Formula, Space group, measured, Method, Result
tetragonal Sc3Ti2Co2Pd13, P4/mmm, -, r2SCAN, density 9.57 g/cm³; energy above competing phases 17 meV/atom; cohesive energy 4.92 eV/atom; states at Fermi level 0.28 per eV per atom
CoIrO3, C2/m, -, r2SCAN+U, density 8.66 g/cm³; energy above competing phases 139 meV/atom
trigonal LiHoCdP2, P3m1, -, r2SCAN, density 5.73 g/cm³; energy above competing phases 32 meV/atom; states at Fermi level 0.04 per eV per atom
tetragonal FeF4 (iron(IV) fluoride), I41/amd, -, r2SCAN+U, density 3.15 g/cm³; energy above competing phases 4 meV/atom
tetragonal Au2ZnGa3, P4/nmm, -, r2SCAN, density 9.90 g/cm³; energy above competing phases 10 meV/atom; cohesive energy 3.00 eV/atom; states at Fermi level 0.33 per eV per atom
güggenite (Cu2MgO3), -, -, r2SCAN, density 5.54 g/cm³; cohesive energy 4.47 eV/atom
LaCuTc2O6, P42/nmc, -, r2SCAN+U, density 7.06 g/cm³; energy above competing phases 69 meV/atom
cubic CaMo2Al20, Fd-3m, -, r2SCAN, density 3.35 g/cm³; cohesive energy 3.87 eV/atom; states at Fermi level 0.393 per eV per atom
monoclinic SrW2O7, P21/c, -, r2SCAN, density 6.45 g/cm³; energy above competing phases 66 meV/atom; cohesive energy 6.35 eV/atom
orthorhombic FeSi2P3, Imm2, -, PBEsol, density 3.29 g/cm³; energy above competing phases 280 meV/atom; states at Fermi level 0.21 per eV per atom
monoclinic Ag2MgHfO4, C2/m, -, r2SCAN, density 7.40 g/cm³; cohesive energy 5.36 eV/atom
cubic RbAu (rubidium auride), Fm-3m, "RbAu (CsCl type, Pm-3m): density = 6.78 g/cm³", r2SCAN, density 5.57 g/cm³; energy above competing phases 75 meV/atom; cohesive energy 2.33 eV/atom
CuSc2O4, P21/c, -, r2SCAN+rVV10, density 4.68 g/cm³; energy above competing phases 48 meV/atom; cohesive energy 6.40 eV/atom
MoCrRh5Pt, Amm2, -, r2SCAN, density 12.72 g/cm³; cohesive energy 5.46 eV/atom; states at Fermi level 1.044 per eV per atom
cubic NiSe (nickel monoselenide), F-43m, "NiSe (mäkinenite (γ), R3m): density = 7.22 g/cm³ (calculated from X-ray cell); NiSe (phase not stated): cohesive energy = 728 kJ/mol (heats of formation)", r2SCAN+rVV10, density 6.28 g/cm³; cohesive energy 4.03 eV/atom; states at Fermi level 0.954 per eV per atom
orthorhombic Zr3TaMo2B2CN3, Amm2, -, r2SCAN, density 8.82 g/cm³; energy above competing phases 45 meV/atom; cohesive energy 7.14 eV/atom; states at Fermi level 0.27 per eV per atom
FeCrTe5, P21/c, -, r2SCAN+rVV10, density 7.16 g/cm³; energy above competing phases 35 meV/atom; cohesive energy 3.20 eV/atom
monoclinic CrV2O6, P21, -, r2SCAN+U, density 4.64 g/cm³; energy above competing phases 26 meV/atom
orthorhombic Sc2Si2N4Se, Pbca, -, r2SCAN+rVV10, density 3.87 g/cm³; energy above competing phases 92 meV/atom; cohesive energy 6.08 eV/atom
rhombohedral Li3B4O6N, R3, -, r2SCAN, density 3.03 g/cm³; energy above competing phases 138 meV/atom; cohesive energy 5.92 eV/atom
hexagonal Sn2SbO6, P-6c2, -, r2SCAN+rVV10, density 6.46 g/cm³; energy above competing phases 265 meV/atom; cohesive energy 4.54 eV/atom; states at Fermi level 0.19 per eV per atom
Ca2NiAg, Pmma, -, r2SCAN, density 4.19 g/cm³; energy above competing phases 53 meV/atom; cohesive energy 3.08 eV/atom; states at Fermi level 0.64 per eV per atom
orthorhombic LuNbO3, Immm, -, r2SCAN, density 8.59 g/cm³; energy above competing phases 111 meV/atom; cohesive energy 6.99 eV/atom
orthorhombic FeO (iron monoxide), Ama2, "FeO (wüstite, Fm-3m): density = 5.7 g/cm³", r2SCAN+U, density 5.04 g/cm³
tetragonal PbF4 (lead(IV) fluoride), I4/mmm, "density = 6.7 g/cm³ (293 K), cohesive energy = 3.02 eV per atom (heats of formation)", r2SCAN, density 6.41 g/cm³; energy above competing phases 20 meV/atom; cohesive energy 3.30 eV/atom
rhombohedral CaY2HfSe6, R3, -, r2SCAN, density 5.20 g/cm³; energy above competing phases 64 meV/atom; cohesive energy 5.15 eV/atom
Fe5Co3, Im-3m, -, r2SCAN, density 8.30 g/cm³; energy above competing phases -1 meV/atom; cohesive energy 4.87 eV/atom; states at Fermi level 0.24 per eV per atom
Ac4NiMn3O12, I41/a, -, r2SCAN+U, density 8.88 g/cm³; energy above competing phases 0 meV/atom; states at Fermi level 0.04 per eV per atom
tetragonal Pb2ZrO5, I4/mmm, -, r2SCAN+rVV10, density 8.18 g/cm³; energy above competing phases 132 meV/atom; cohesive energy 5.32 eV/atom
monoclinic PdRu2O4, Pm, -, r2SCAN, density 7.89 g/cm³; energy above competing phases 146 meV/atom; cohesive energy 4.88 eV/atom; states at Fermi level 0.46 per eV per atom
monoclinic Fe2O3·5H2O, C2, -, r2SCAN+U+rVV10, density 2.35 g/cm³; energy above competing phases 84 meV/atom
triclinic ZrMo2O5, P1, -, r2SCAN, density 6.34 g/cm³; energy above competing phases 101 meV/atom; cohesive energy 6.38 eV/atom; states at Fermi level 0.12 per eV per atom